* Pd solute at the Σ17 (530)[001] symmetrical tilt GB in bcc Mo, substituting for Mo 1.9 Å from the boundary plane, one solute atom per 0.87 nm²: DFT-r2SCAN (remark: this method missed its lab check) segregation energy from substitutional solution in bulk molybdenum (negative when the solute is bound) -0.87 eV
* Na at the coincidence interface of Mo(001) with TiN(001), substituting on the most open Mo site, one solute atom per 0.79 nm², matched at 8:9 surface cells, rotated by 45°, TiN strained by -0.7% and -0.7%: DFT-r2SCAN (remark: not checked against measurements; an idealized interface, with no sites tried inside the TiN) segregation energy from substitutional solution in bulk molybdenum (negative when the solute is bound) -1.66 eV